First-principles data

Task: estimate the r2SCAN on HSE06 geometries result for the Vac_Si–Vac_Si pair in elemental silicon-I (charge -1, spin 1/2, about Cs symmetry, nucleus: Si with 3 Si at 2.37 to 2.44 Å, 4.36 Å from the atom with the most spin, mean of 2 alike) (remark: the ground state is unsure; may not be the lowest state of this charge; may be spin-contaminated; not the lowest state that a search found; the isotropic part lacks core polarization).
Answer: isotropic hyperfine constant a(²⁹Si) -136 MHz and anisotropic part b of the silicon-29 hyperfine interaction (where A∥ = a + 2b) -6.07 MHz